DFT results

With r²SCAN with spin–orbit coupling, we obtain for holes in hexagonal LaBr3 a thermoelectric power (TEP) at 900 K with doping of 1e+18 per cubic centimetre of 757 uV/K, a thermoelectric power (TEP) at 900 K with doping of 1e+19 per cubic centimetre of 559 uV/K, a thermoelectric power (TEP) at 900 K with doping of 1e+20 per cubic centimetre of 362 uV/K and a thermoelectric power (TEP) at 900 K with doping of 1e+21 per cubic centimetre of 172 uV/K. Calculations on electrons in GeB4O7 (space group Pmn21) with HSE06 with spin–orbit coupling yield a thermoelectric power (TEP) at 900 K with doping of 1e+18 per cubic centimetre of -617 uV/K, a thermoelectric power (TEP) at 900 K with doping of 1e+19 per cubic centimetre of -419 uV/K, a thermoelectric power (TEP) at 900 K with doping of 1e+20 per cubic centimetre of -227 uV/K and a thermoelectric power (TEP) at 900 K with doping of 1e+21 per cubic centimetre of -75 uV/K. With r²SCAN with spin–orbit coupling, we obtain for free carriers (electrons) in orthorhombic WTb3B7 (space group Cmcm, orthorhombic) (remark: The undoped crystal's own electrons and holes change the coefficient by 10 μV/K or more up to 10²¹ per cm³ at 300 K, up to 10²¹ at 600 K and up to 10²¹ at 900 K, and the second set's often at heavier doping and lower temperature too. Those values hang on the overlap, and on giving electrons and holes the same relaxation time. r2SCAN can close a real gap. In the DFT code and without spin-orbit coupling, HSE06 gives these bands no gap) a thermoelectric power (TEP) at 900 K with doping of 1e+18 per cubic centimetre of 0 uV/K, a thermoelectric power (TEP) at 900 K with doping of 1e+19 per cubic centimetre of -1 uV/K, a thermoelectric power (TEP) at 900 K with doping of 1e+20 per cubic centimetre of -4 uV/K and a thermoelectric power (TEP) at 900 K with doping of 1e+21 per cubic centimetre of -29 uV/K. With HSE06 with spin–orbit coupling, we obtain for holes in triclinic Ga2Zn3CdAg2S8 (space group P1, triclinic) a thermoelectric power (TEP) at 900 K with doping of 1e+18 per cubic centimetre of 734 uV/K, a thermoelectric power (TEP) at 900 K with doping of 1e+19 per cubic centimetre of 536 uV/K, a thermoelectric power (TEP) at 900 K with doping of 1e+20 per cubic centimetre of 340 uV/K and a thermoelectric power (TEP) at 900 K with doping of 1e+21 per cubic centimetre of 158 uV/K.